Computed values

trigonal Hf4S2Se3Te3 (space group #156), Sb incorporated on the Se sublattice (site 1 of 3), 1 in every 9 substituted by PBE+D3(BJ) => mean density of states in a window of roughly ±0.4 eV centred on E_F 0.268 states/eV per atom